Calculated properties

Ru substituting for W at the tetragonal WSi2(110)/Ti-terminated TiN(111) coincidence interface, solute substitution for W at a distance of 3.4 Å from the interface plane, one solute per 0.71 nm², 4:9 surface-cell coincidence, 0.2° rotation, strain on TiN 1.2% and 0.4% by r2SCAN (remark: not checked against measurements; an idealized interface, with no sites tried inside the TiN) -> segregation energy from a substitutional site in bulk WSi2 (negative if bound) -0.38 eV
Al substituting for Si at the (211) twin boundary in C11b WSi2, one solute atom per 0.85 nm² by PBEsol (remark: not checked against measurements) -> segregation energy from a substitutional site in bulk WSi2 (negative if bound) (most stable site) -0.51 eV